Fe2In in Cmmm, #65 | DFT-PBEsol (remark: not the ground state) | density of states within about 0.4 eV of the Fermi level 0.881 states/eV per atom | largest spin moment on one atom 2.234 μB
LaNaO4V in I4mm, #107, spins antiparallel between neighbouring (101) planes | DFT-PBE (remark: doubtful) | density of states within about 0.4 eV of the Fermi level 0.370 states/eV per atom
Pd2SSe3 in P21, #4, uniaxial strain ε = -0.5% along [010] | DFT (LDA) (remark: doubtful) | density of states within about 0.4 eV of the Fermi level 0.225 states/eV per atom
GeMo2Nb2Si7 in P4mm, #99 | LAK | density of states within about 0.4 eV of the Fermi level 0.237 states/eV per atom
C4Ta3W in P-1, #2, C2/m site ordering, fraction of unlike pairs = 42% | DFT-PBE | density of states within about 0.4 eV of the Fermi level 0.326 states/eV per atom
C5PbSi5Sn in P3m1, #156, at a pressure of 2 GPa | DFT (r2SCAN) (remark: doubtful) | density of states within about 0.4 eV of the Fermi level 0.117 states/eV per atom
Au2In6Sn in P-3m1, #164, P3m1 site ordering, fraction of unlike pairs = 33% | DFT (LDA) (remark: doubtful) | density of states within about 0.4 eV of the Fermi level 0.356 states/eV per atom
Mo4S3Te5 in Pm, #6 | DFT (r2SCAN) | density of states within about 0.4 eV of the Fermi level 0.297 states/eV per atom
MoO6Re in P4mm, #99 | WC (remark: doubtful) | density of states within about 0.4 eV of the Fermi level 0.160 states/eV per atom
Co2Al5 in P63/mmc | DFT-PBE | density of states within about 0.4 eV of the Fermi level 0.285 states/eV per atom
Ni3PdPt2Si6 in P4mm, #99 | optB88-vdW | density of states within about 0.4 eV of the Fermi level 0.287 states/eV per atom
HfTi2C3 in C2/m, -2% uniaxial strain along [100] | DFT-PBEsol (remark: doubtful: the k-mesh, or the interpolation on it, may be too coarse) | density of states within about 0.4 eV of the Fermi level 0.159 states/eV per atom
Au3Bi4In in P-3m1, #164 | LAK | density of states within about 0.4 eV of the Fermi level 0.394 states/eV per atom
Co3IrSi8 in Cmmm, #65 | DFT-PBEsol | density of states within about 0.4 eV of the Fermi level 0.333 states/eV per atom
Ta2Pt2S5Se3 in Pm | PBE+D3(BJ) | density of states within about 0.4 eV of the Fermi level 0.241 states/eV per atom
Sn2Sb2Te5 in P-1 | MS2 | density of states within about 0.4 eV of the Fermi level 0.266 states/eV per atom
S8Ti5 in C2/m, #12, ε_biax = +2.4% in the (001) plane, all other strains zero | GFN1-xTB (tight binding) (remark: doubtful: it relaxed to a cell whose proportions differ from the given one's by over 8%) | density of states within about 0.4 eV of the Fermi level 1.587 states/eV per atom | energy relative to the unstrained cell 10.20 meV/atom | mean in-plane stress, positive in tension 3.164 GPa
CNZr2 in P4mm, #99 | DFT-PBE | density of states within about 0.4 eV of the Fermi level 0.260 states/eV per atom
Mo3N4W in P63mc, #186 | DFT-PBE | density of states within about 0.4 eV of the Fermi level 0.403 states/eV per atom
MnFe2CoB2 in Cmm2 | DFT-PBEsol | density of states within about 0.4 eV of the Fermi level 0.935 states/eV per atom | spin polarisation near the Fermi level 0.04 % | largest spin moment on one atom 1.430 μB
S8Ta3W in Cmmm, #65 | DFT-PBEsol | density of states within about 0.4 eV of the Fermi level 0.513 states/eV per atom
Cl2Fe in C2/m, #12, +1.5% strain along [010], no Poisson relaxation | WC (remark: not the ground state; doubtful) | density of states within about 0.4 eV of the Fermi level 0.920 states/eV per atom
RuCo2NiSi8 in P2/m, -1% biaxial strain in the (001) plane | SCAN | density of states within about 0.4 eV of the Fermi level 0.313 states/eV per atom
B7InP8 in Imm2, #44 | PBE+D3(BJ) | density of states within about 0.4 eV of the Fermi level 0.061 states/eV per atom
Sn6C5 in C2/m, +6.75% shear strain between [010] and [001] | revPBE | density of states within about 0.4 eV of the Fermi level 0.288 states/eV per atom
Fe2OS in C2/m, #12 | SCAN | density of states within about 0.4 eV of the Fermi level 0.336 states/eV per atom | largest spin moment on one atom 3.304 μB
Se8SiTi3 in C2/m, #12, biaxially strained by -1.6% in the (100) plane | DFT-PBEsol | density of states within about 0.4 eV of the Fermi level 0.348 states/eV per atom | energy relative to the unstrained cell 4.232 meV/atom | mean in-plane stress, positive in tension -2.065 GPa
simple cubic Sb | PBEsol+D3(BJ) | density of states within about 0.4 eV of the Fermi level 0.488 states/eV per atom
TaTi2NbSi8 in Amm2 | DFT (r2SCAN) | density of states within about 0.4 eV of the Fermi level 0.369 states/eV per atom
β-Ta in P42/mnm, -2% uniaxial strain along [001] | DFT-PBEsol | density of states within about 0.4 eV of the Fermi level 0.850 states/eV per atom | energy relative to the unstrained cell 5.054 meV/atom | uniaxial stress, positive in tension -4.280 GPa
Ge6SiC5 in Cm | DFT-PBEsol | density of states within about 0.4 eV of the Fermi level 0.207 states/eV per atom
orthorhombic GeNi2 | DFT (r2SCAN) | density of states within about 0.4 eV of the Fermi level 0.436 states/eV per atom